Computed values

According to LDA, InBNP in P6̄m2 has a heat of formation of 0.30 eV atom⁻¹.

At the MS2 level, In₂CO in P6̄m2 shows a DOS near E_F (about ±0.2 eV) of 0.112 states/eV per atom.

According to PBE+D3(BJ), In4Se3S in P3m1 (P3m1 order with 0% unlike pairs) has a calculated energy band gap of 0.41 eV.

According to PET-OMat-S (machine-learned potential), FeCoB in Fmmm (+3% shear deformation between [010] and [100]) has an E_strain of 3.087 meV atom⁻¹ and a shear stress component of 3.712 GPa.